{"formula": "ZrAu2AsP", "sg": "P21/m", "xc": "r2SCAN+rVV10", "ρ [g/cm³]": 11.07, "energy above the convex hull of competing phases [meV per atom]": 49, "E_coh per atom [eV atom⁻¹]": 4.63, "electronic DOS g(EF) [per eV per atom]": 0.23}